Calculated properties

Q: What does BLYP give for Ti2PtSiGe (Pmc2_1) (remark: doubtful: it includes the strain energy of another functional's geometry)?
A: The E_mix (ref. Ti2PtSi2 and Ti2PtGe2, both P4/mbm) is -0.936 meV/atom.